{"compound": "hexagonal TaNb2N3", "space_group": "P-6m2", "system": "O substitutional on N (O_N) (next to 6 Nb), 8.33% O", "method": "GGA-PBEsol", "density of states within about 0.4 eV of the Fermi level [states/eV per atom]": 0.104}
{"compound": "orthorhombic AlIn2Ga3Sb6", "space_group": "C222", "method": "GGA-PBE", "density of states within about 0.4 eV of the Fermi level [states/eV per atom]": 0.424, "energy of mixing from InGaSb2 and AlGaSb2 in the C222 structure [meV/atom]": -5.995}
{"compound": "hexagonal RbKBa6", "space_group": "P-6m2", "system": "neutral antisite Rb on the Ba sublattice (Rb_Ba) (site 1 of 2), 24-atom cell", "method": "r²SCAN", "density of states within about 0.4 eV of the Fermi level [states/eV per atom]": 1.511}
{"compound": "hexagonal HfNbN2", "space_group": "P-6m2", "system": "W substitutional on Nb (W_Nb), 25% W", "method": "r²SCAN", "density of states within about 0.4 eV of the Fermi level [states/eV per atom]": 0.355}
{"compound": "Sn2Ge2S4Te3Se", "system": "freestanding sheet", "method": "rev-vdW-DF2", "density of states within about 0.4 eV of the Fermi level [states/eV per atom]": 0.424}
{"compound": "monoclinic Si7C3", "space_group": "Cm", "system": "neutral vacancy on the Si sublattice (V_Si) (site 7 of 7), 30-atom cell", "method": "GFN1-xTB (tight binding)", "remark": "doubtful: it relaxed to a cell whose proportions differ from the given one's by over 8%", "density of states within about 0.4 eV of the Fermi level [states/eV per atom]": 0.143}
{"compound": "K2Mg3Ga3", "space_group": "R3m", "system": "neutral Mg vacancy (next to 4 Ga and 4 K), 32-atom cell", "method": "r²SCAN", "density of states within about 0.4 eV of the Fermi level [states/eV per atom]": 0.290}
{"compound": "trigonal Hf3Ta2S6Se4", "space_group": "P3m1", "method": "PBE+D3(BJ)", "density of states within about 0.4 eV of the Fermi level [states/eV per atom]": 0.291}